ScAl2N3 (I-4m2) / optB88-vdW (remark: doubtful: it includes the strain energy of another functional's geometry) / formation energy per atom -1.6 eV atom⁻¹
GaB2P3 (P3m1, no. 156) / PET-OMAD-S (machine-learned potential) / formation energy per atom -0.2 eV atom⁻¹
TaMoN (R3m, no. 160) / LDA / formation energy per atom -0.8 eV atom⁻¹
AgBiS2 (silver bismuth sulphide) (R-3m, no. 166) / WC (remark: doubtful: it includes the strain energy of another functional's geometry) / formation energy per atom -0.3 eV atom⁻¹ [lab value: AgBiS2 (phase not stated): formation enthalpy -118.6 kJ/mol (298 K, EMF)]